First-principles data

Formula; Theory; Remark; Result
bimolecular gas-phase exchange Ru(CH3)2Cl2 + Al(CH3)3 → Ru(CH3)3Cl + Al(CH3)2Cl; r2SCAN-D4//ωB97X-D3(BJ); not checked against measurements; relative enthalpy of the triplet transition state for step 2 of 2 at 298 K (separated reactants = 0) -92.2 kJ/mol
the gas-phase ligand exchange ReF6 + AlH(CH3)2 → ReHF5 + Al(CH3)2F; PBE0-D3(BJ)//ωB97X-D3(BJ); "not checked against measurements; strong spin-orbit coupling is left out"; transition-state enthalpy at 298 K relative to the separated reactants, doublet path, step 1 of 2 -10.5 kJ/mol